Calculated properties

[r2SCAN+rVV10] triclinic C12H18N8O6 (P-1): C 2p orbital occupancy per atom = 2.6, normalized first moment of the occupied C 2p projected density of states about the VBM = -5.06 eV, H 1s orbital occupancy per atom = 0.6, normalized first moment of the occupied H 1s projected density of states about the VBM = -5.71 eV, O 2p orbital occupancy per atom = 4.5, normalized first moment of the occupied O 2p projected density of states about the VBM = -3.02 eV